DFT results

La3YSb3Bi (Immm, no. 71) by HSE06 hybrid DFT (remark: doubtful: it includes the strain energy of another functional's geometry) -> energy of mixing from La4Sb3Bi and Y4Sb3Bi in the I4/mmm structure 18.72 meV/atom